Simulation summary

[r2SCAN] Ca2CrNi3P4 (P-4m2): volume = 14.9 Å³/atom
[r2SCAN] SrRu3O12 (R3c, No. 161): field gradient Vzz (Sr) = -3.54 ×10²¹ V/m², field gradient's asymmetry (Sr) = 0.00, quadrupole coupling size (Sr) = 26.1 MHz, highest NQR line (Sr) = 4.35 MHz, field gradient Vzz (Ru) = -9.90 ×10²¹ V/m², field gradient's asymmetry (Ru) = 0.46